Computed values

Al$_{2}$SbBi (space group R$\bar{3}$m); DFT-HSE06; formation energy: 0.09 eV/atom
MgGaAlSe$_{2}$STe (space group P1); DFT-HSE06; formation energy: -0.96 eV/atom
Ti$_{2}$MoGe$_{2}$Si$_{4}$ (space group C222); AM05 (remark: doubtful: it includes the strain energy of another functional's geometry); formation energy: -0.59 eV/atom
HfGeW₂Si₂ (space group Amm2, orthorhombic); r2SCAN+SOC (remark: doubtful: it includes the strain energy of another functional's geometry); formation energy: 0.12 eV/atom
V$_{6}$PdPt (space group Pm$\bar{3}$); RPA@r2SCAN; formation energy: -0.32 eV/atom
TiMoS3Se (space group R3m); HSE06+D3(BJ); formation energy: -1.16 eV/atom
Co$_{9}$AgSn$_{2}$ (space group P$\bar{3}$m1); DFT-HSE06 (remark: doubtful); formation energy: -0.04 eV/atom
LaCoGe$_{3}$ (space group I4mm); DFT-PBEsol; formation energy: -0.69 eV/atom
NbRh$_{2}$ (space group I4/mmm); MACE-MPA-0 (machine-learned potential); formation energy: -0.29 eV/atom
Sr$_{2}$Mg$_{2}$ZnHg$_{3}$Si$_{4}$ (space group P1); DFT-HSE06 (remark: doubtful: it includes the strain energy of another functional's geometry); formation energy: -0.18 eV/atom
YPdAl5 (space group P4/mmm); BLYP; formation energy: -0.58 eV/atom
CaLa$_{2}$MnO$_{6}$ (space group R$\bar{3}$); DFT-HSE06; formation energy: -2.93 eV/atom
Mg$_{3}$NbIr$_{4}$ (space group I4/mmm); DFT-HSE06 (remark: doubtful: it includes the strain energy of another functional's geometry); formation energy: -0.61 eV/atom
Nb3ReS6Se2 (space group Imm2); rVV10; formation energy: -0.96 eV/atom
SrNb$_{2}$O$_{6}$ (strontium metaniobate) (space group P$\bar{3}$1m); vdW-DF2 (remark: doubtful: it includes the strain energy of another functional's geometry); formation energy: -3.15 eV/atom
CoCu$_{3}$Ni$_{3}$ (space group Imm2); DFT-r2SCAN (remark: doubtful: it includes the strain energy of another functional's geometry); formation energy: 0.07 eV/atom
BiAsSe (space group Pnma); DFT (LDA) (remark: doubtful: it includes the strain energy of another functional's geometry); formation energy: -0.11 eV/atom
SnPbSSe (space group P2/m); AM05 (remark: doubtful: it includes the strain energy of another functional's geometry); formation energy: -0.44 eV/atom
LaAu$_{2}$CuGa$_{2}$ (space group P$\bar{3}$m1); DFT-PBEsol; formation energy: -0.51 eV/atom
PdIn2Br4Cl2 (space group I4/mmm); DFT-HSE06; formation energy: -0.59 eV/atom
TiCo$_{2}$NiAl$_{2}$ (space group Amm2); DFT-r2SCAN; formation energy: -0.53 eV/atom
Sc$_{2}$Rh$_{4}$CdAl (space group P4/mmm); MACE-MPA-0 (machine-learned potential); formation energy: -0.86 eV/atom
Mn$_{3}$Fe$_{2}$Ni (space group P3m1); DFT-HSE06; formation energy: 0.13 eV/atom
K$_{2}$CuAuC$_{4}$ (space group P4/mmm); PET-MAD-S 1.6+D3(BJ) (machine-learned potential); formation energy: 0.18 eV/atom